DFT results

At the HSE06 ΔSCF on r²SCAN geometries level, a metal with a share of the trapped electrons at an O vacancy holding one H (charge -1; with two electrons trapped on metals) in non-crystalline Ga2O3 (remark: not checked against measurements; a learned potential made the glass; without the cell's charged background, about 0.2 eV higher per unit of positive charge; some sites aren't minima in HSE06; some sites include a lasting rearrangement of the glass) shows an avg. ΔBE(Ga 2p) (8 sites bonded to 4 O, vs. mean Ga BE of the defect-free film) of -0.68 eV.